{"formula": "tetragonal Ga5ZnTi4", "sg": "P4/m", "case": "(100)-oriented surface", "xc": "r2SCAN", "surface energy [J/m2]": 1.7}
{"formula": "tetragonal SnHgK2Se4", "sg": "I-42m", "case": "(110)-oriented surface", "xc": "r2SCAN", "surface energy [J/m2]": 0.2}
{"formula": "rhombohedral Co3FeZr2", "sg": "R-3m", "case": "(01-12)-oriented surface", "xc": "r2SCAN", "surface energy [J/m2]": 2.4}
{"formula": "cubic strontium nickelate", "case": "(221)-oriented surface", "xc": "r2SCAN", "surface energy [J/m2]": 0.9}
{"formula": "Mg2RhCu3", "sg": "R-3m", "case": "(0001) surface", "xc": "r2SCAN", "surface energy [J/m2]": 1.4}
{"formula": "orthorhombic AlCdAgTe3", "sg": "C222_1", "case": "(100)-oriented surface", "xc": "r²SCAN+rVV10", "remark": "perhaps lowered by a distortion", "surface energy [J/m2]": 0.4}
{"formula": "ZrTi2O6", "sg": "P1", "case": "(1-10) surface", "xc": "r²SCAN+U", "surface energy [J/m2]": 1.3}
{"formula": "tetragonal CuPtLaGe2", "sg": "P4/nmm", "case": "(112)-oriented surface", "xc": "r2SCAN", "surface energy [J/m2]": 1.1}
{"formula": "zircon-type scandium orthovanadate", "sg": "I4_1/amd", "case": "(310)-oriented surface", "xc": "r2SCAN", "surface energy [J/m2]": 0.8}
{"formula": "orthorhombic ordered Sc0.25Al0.75N", "sg": "Amm2", "case": "(100)-oriented surface", "xc": "r2SCAN", "surface energy [J/m2]": 1.9}
{"formula": "monoclinic Ti3PbO7", "sg": "P2_1/m", "case": "(011)-oriented surface", "xc": "r²SCAN+rVV10", "surface energy [J/m2]": 0.9}
{"formula": "cubic ZnHf", "sg": "Pm-3m", "case": "(211)-oriented surface", "xc": "r2SCAN", "surface energy [J/m2]": 2.0}
{"formula": "hexagonal Co6TiGe6", "sg": "P6/mmm", "case": "(10-11)-oriented surface", "xc": "r2SCAN", "surface energy [J/m2]": 1.5}
{"formula": "triclinic Sn2Hg3Ag4Se9", "sg": "P1", "case": "(01-1)-oriented surface", "xc": "r²SCAN+rVV10", "surface energy [J/m2]": 0.4}
{"formula": "cubic Ni4Cu3NaO12", "sg": "Im-3", "case": "(310)-oriented surface", "xc": "r2SCAN", "surface energy [J/m2]": 1.4}
{"formula": "Al2AsP", "sg": "I-42d", "case": "(211) surface", "xc": "r²SCAN+rVV10", "surface energy [J/m2]": 1.3}
{"formula": "RbCuZrS3", "sg": "Cmcm", "case": "(130) surface", "xc": "r2SCAN", "surface energy [J/m2]": 0.4}
{"formula": "tetragonal NbTi2Si", "sg": "P4_2/n", "case": "(310)-oriented surface", "xc": "r2SCAN", "surface energy [J/m2]": 2.4}
{"formula": "palmierite-type Nb2Ba3O8", "case": "(11-23)-oriented surface", "xc": "r²SCAN+rVV10", "surface energy [J/m2]": 0.8}
{"formula": "MoZn7", "sg": "Fm-3m", "case": "(111) surface", "xc": "r2SCAN", "surface energy [J/m2]": 1.2}
{"formula": "YCo3Ni2", "sg": "P6/mmm", "case": "(21-31) surface", "xc": "r2SCAN", "surface energy [J/m2]": 2.1}
{"formula": "tetragonal SnHgK2S4", "sg": "I-42m", "case": "(100)-oriented surface", "xc": "r2SCAN", "surface energy [J/m2]": 0.2}
{"formula": "Ta3S2", "sg": "I4/mmm", "case": "(001) surface", "xc": "r²SCAN+rVV10", "surface energy [J/m2]": 0.3}
{"formula": "tetragonal Fe4HfAs2", "sg": "P4_2/mnm", "case": "(221)-oriented surface", "xc": "r2SCAN", "surface energy [J/m2]": 1.3}
{"formula": "rhombohedral Ni2Fe5", "sg": "R-3m", "case": "(01-18)-oriented surface", "xc": "r2SCAN", "surface energy [J/m2]": 2.5}
{"formula": "monoclinic Cr2V2C3", "sg": "C2/m", "case": "(101)-oriented surface", "xc": "r2SCAN", "surface energy [J/m2]": 1.9}
{"formula": "A15 PtTi3", "case": "(100)-oriented surface", "xc": "r2SCAN", "surface energy [J/m2]": 2.3}
{"formula": "tetragonal Ni5FeP", "sg": "P4/mmm", "case": "(101)-oriented surface", "xc": "r2SCAN", "surface energy [J/m2]": 2.2}
{"formula": "orthorhombic NiTi2Zr", "sg": "Cmcm", "case": "(112)-oriented surface, spin-restricted", "xc": "r2SCAN", "surface energy [J/m2]": 2.1}
{"formula": "tetragonal In3Mn", "sg": "P4_2/mnm", "case": "(101)-oriented surface", "xc": "r2SCAN", "surface energy [J/m2]": 0.7}
{"formula": "wolframite-type scandium orthotantalate", "sg": "P2/c", "case": "(110)-oriented surface", "xc": "r2SCAN", "surface energy [J/m2]": 1.4}
{"formula": "V6Mo5Al", "sg": "Immm", "case": "(123) surface", "xc": "r2SCAN", "surface energy [J/m2]": 2.8}